Calculated properties

InGaZnO4 (indium gallium zinc oxide) (P2/m), complex of a Li-for-Zn substitution and a N-for-O substitution, row-ordered Ga/Zn, q = -1, S = 1/2, O site coordinated by 2 Ga and 2 Zn (mean distance 2.03 Å), approximately Cs symmetry
functional: PBEsol on HSE06 geometries
total gallium spin population: -0.01 electrons
total indium spin population: 0.00 electrons
total lithium spin population: 0.01 electrons
total nitrogen spin population: 0.80 electrons
total oxygen spin population: 0.19 electrons
total zinc spin population: 0.01 electrons

single N-for-O substitution in an amorphous oxide with cation composition In:Ga:Zn = 5:1:6, charge 0, with N bonded to Zn at 2.00 Å, In at 2.19 Å, Zn at 2.27 Å, Zn at 2.37 Å, In at 2.54 Å
functional: DFT-r2SCAN
remark: a learned potential made the glass
Bader charge q_Bader of that N: -1.20 e

clean (111) facet of Pt, reaction Ru(tmm)(CO)3 → Ru(tmm)(CO)2* + CO* (Ru(tmm)(CO)3 = tricarbonyl(trimethylenemethane)ruthenium) at a full inhibitor layer of bis(dimethylamino)dimethylsilane (bound by SiMe2(NMe2)2 → SiC6H17N2* + ½ H2; 1.2 per nm²), less one molecule per cell,, A = 1.67 nm², P = 10 Pa
functional: transition-state theory on r2SCAN+rVV10
remark: not checked against measurements; with estimated vibrations
kB T² d ln k/dT for the reaction from the adsorbed state at 250 °C: 0.31 eV
log10 of the pre-exponential factor for the reaction from the adsorbed state in s⁻¹ at 250 °C: 13.1
lg(k/s⁻¹) for the reaction starting from the adsorbed state, 250 °C: 10.1
decadic logarithm of the reverse reaction rate constant, k in s⁻¹, at 250 °C: 7.9
lg(rf / s⁻¹) per site, reverse reaction excluded, T = 250 °C: 4.2

gas-phase dissociative ionization e⁻ + Ni(CNMe) → Ni⁺ + CNMe + 2 e⁻, CNMe: methyl isocyanide
functional: CCSD(T)//ωB97X-D3(BJ)
remark: not checked against measurements; a large triples correction
thermodynamic threshold (T = 0 K): 9.59 eV

orthorhombic HfO2(100)/amorphous Al2O3 stack, Hf atom (bonded to 7 O at 2.03 to 2.28 Å; 6.4 Å into the orthorhombic HfO2 from the interface) in a stack
functional: DFT-HSE06
remark: one small model of the interface
ground-state intrinsic atomic orbital charge q_IAO of Hf: 1.56 e

adsorbed BH on the (321) surface of molybdenum, 1.11 nm² of surface per periodic cell
functional: optB88-vdW//rev-vdW-DF2
mean formation energy per adsorbate at 16.2 per nm², against BH3(g) and H2(g): -1.64 eV
mean formation energy per adsorbate at 21.6 per nm², against BH3(g) and H2(g): -1.47 eV
mean formation energy per adsorbate at 22.5 per nm², against BH3(g) and H2(g): -1.44 eV
mean formation energy per adsorbate at 23.4 per nm², against BH3(g) and H2(g): -1.41 eV

gaseous GeMeCl2⁺, singlet, cation of: dichloro(methyl)germanium
functional: ωB97X-D3(BJ)
net atomic charge of germanium in the Hirshfeld scheme: 0.69 e
net Hirshfeld charge on the Me ligand: 0.19 e
Hirshfeld charge q(Cl) per atom: 0.06 e

monoclinic HfO2 (P2_1/c), Mn-for-Hf substitution, charge +2, spin 5/2, about C1 symmetry, nucleus: O with 1 Mn at 1.88 Å and 3 Hf at 2.18 to 2.31 Å, 1.88 Å from the atom with the most spin
functional: r2SCAN on HSE06 geometries
¹⁷O quadrupole coupling constant: -4.34 MHz
N↑ − N↓ in the atom's Voronoi cell: 0.005 electrons

*Al(C2H5)3F → *Al(C2H5)3 + *F on the Al/Rh-terminated RhAl(110) facet
functional: r2SCAN+rVV10//rev-vdW-DF2
remark: the same calculation in rev-vdW-DF2 missed its lab check; a bond is so stretched that an adsorbate may be little more than its pieces; the top lies below the separated reactants or products
forward barrier Ea,fwd, referenced to the adsorbed reactant: 0.52 eV

neutral Se atom interacting with a neutral La atom in vacuum, unrestricted formalism, lowest electronic state obtained
functional: scalar-relativistic r2SCAN
⟨S²⟩ value at R = 0.3 Å: 0.75
⟨S²⟩ value at R = 0.35 Å: 0.75
⟨S²⟩ value at R = 0.4 Å: 0.75
⟨S²⟩ value at R = 0.45 Å: 0.77
⟨S²⟩ value at R = 0.5 Å: 0.75
⟨S²⟩ value at R = 0.6 Å: 8.77

an isolated pair of neutral H and Bi atoms, lowest electronic state found, relative to the separate atoms
functional: scalar-relativistic PBE0
remark: not checked against measurements; lacks spin-orbit coupling, which matters here
interaction energy at a separation of 0.5 Å: 151.5 eV
interaction energy at a separation of 0.6 Å: 87.20 eV
interaction energy at a separation of 0.7 Å: 52.61 eV
interaction energy at a separation of 0.8 Å: 32.41 eV
interaction energy at a separation of 0.9 Å: 19.83 eV
interaction energy at a separation of 1 Å: 11.72 eV

gas-phase dipolar dissociation e⁻ + Ru(CO)3(PH3) → Ru(CO)3⁻ + PH3⁺ + e⁻
functional: r2SCAN-D4//ωB97X-D3(BJ)
remark: not checked against measurements
thermodynamic threshold (T = 0 K): 9.28 eV

initially bare Cu(111), after adsorbing 4.6 S per nm², 0.66 nm² cell
functional: RPBE//r2SCAN+rVV10
remark: r2SCAN+rVV10 missed its lab check on level shifts
surface work function: 5.37 eV
modification-induced work function change, ΔΦ: 0.71 eV

Ru2Al3 (I4/mmm), randomly placed Al vacancies, 12.0 per 100 lattice sites, or 20% of the Al sites, atoms at rest, averaged over directions
functional: LDA + Kubo-Greenwood on PBEsol geometries
remark: not checked against measurements; the lattice partly rebuilt itself on relaxing; a cell changed shape, which a film might not allow; not fully relaxed
ρ0: 184 uOhm cm
concentration-normalised residual resistivity of the defects: 15 μΩ cm per % of sites

diamond-cubic Ge, interstitial F, q = -1, without phonon-carrier scattering
functional: HSE06 (partly with r2SCAN force constants) + T-matrix and Boltzmann transport
remark: the same calculation in r2SCAN missed its lab check on dopants that give free carriers
lattice thermal conductivity (LTC) with 1 × 10^17 defects/cm^3 at room temperature: 66.5 W/m·K
lattice component of the thermal conductivity at room temperature with 1 × 10¹⁸ defects per cm³: 66.2 W/m·K
lattice thermal conductivity at room temperature for a defect concentration of 1 × 10¹⁹ cm⁻³: 64.2 W/m·K
lattice thermal conductivity κL (300 K, 1e20 defects/cm³): 54.3 W/m·K
lattice thermal conductivity (LTC) with 1 × 10^21 defects/cm^3 at room temperature: 34.3 W/m·K

gaseous Te(NCO)2, name: bis(isocyanato)tellurium
functional: ωB97X-D3(BJ)
zero-point energy: 0.718 eV
lowest vibrational frequency in the harmonic approximation: 23 cm-1
max. harmonic vib. freq.: 2329 cm-1

planar defect with a translation vector near [0.28 -0.32 0.39] derived from the (2 3 1) anti-phase boundary of shift 1/2[1 -1 1] in IrAl with the CsCl structure
functional: DFT-r2SCAN
remark: it slid to another displacement vector as it relaxed
excess volume per unit area: 0.26 Å
shortest Al-Al contact: 2.68 Å
nearest-neighbor Al-Ir distance (shortest): 2.51 Å
shortest Ir-Ir contact: 2.83 Å

amorphous InGaZnO_x (In/Ga/Zn molar ratio 2/2/1), O atom (bonded to 2 In and 1 Ga; 3.17 Å from the defect) at interstitial H (charge +1; as a hydroxyl; nearest metals Ga at 2.4 Å, Ga at 2.4 Å, In at 2.9 Å, In at 3.1 Å and Ga at 3.1 Å)
functional: DFT-r2SCAN
remark: not checked against measurements; a learned potential made the glass; without the cell's charged background, about 0.2 eV higher per unit of positive charge; with the core hole its sign may differ
O 1s binding energy shift without final-state effects, relative to the O average in the defect-free film: -0.23 eV
O 1s BE shift (initial state only, same atom, defective minus pristine): 0.09 eV

CaF2 (Fm-3m), interstitial Ni, with the pure elements as reservoirs
functional: r2SCAN with HSE06 band edges
remark: a lower state may be missing; not checked against measurements
formation energy for EF in the middle of the band gap: 3.30 eV
defect charge state q (EF at midgap): 1 e

the reaction cyclo[CH(CH3)CH2CH2CH2CH2]* → cyclo[C(CH3)CH2CH2CH2CH2]* + H* on Ir(211)
functional: rev-vdW-DF2
remark: not checked against measurements
ΔrE for separately adsorbed species: -0.68 eV

neutral S atom interacting with a neutral Tc atom in vacuum, lowest state found, head-on (180° c.m. scattering), c.m. energies
functional: scalar-relativistic MP2
remark: not checked against measurements
distance of closest approach at 1000 eV: 0.541 Å
distance of closest approach at 3000 eV: 0.3698 Å

gaseous tetrakis(dimethylamido)hafnium (Hf(NMe2)4), Hf atom (bonded to 4 N), isolated molecule
functional: HSE06 ΔSCF on r2SCAN+rVV10 geometries
remark: its lab check passed, but lacked some of these elements; less sure for a transition metal in a compound
Hf 4f7/2 BE shift from Hf with 4 bonded Cl neighbors in HfCl4 vapor: -4.08 eV

polar orthorhombic (Pca21) Hf0.5Zr0.5O2 with Lu on 6.25% of the cation sites and compensating vacancies on 1.56% of the O sites, (001) film at +2% biaxial strain, one quasi-random Hf15Zr15Lu2O63 cell, single domain, axis 1 the long one and 3 along the polarization as counted from fluorite
functional: DFT-r2SCAN
remark: not checked against measurements
effective thin-film piezoelectric coefficient d33,f (substrate-clamped, along the surface normal): -5.31 pm/V

dissociative electron attachment to gas-phase Si(NCO) giving Si⁻ + NCO
functional: B2GP-PLYP-D3(BJ)//ωB97X-D3(BJ)
remark: not checked against measurements
thermodynamic threshold (T = 0 K): 3.51 eV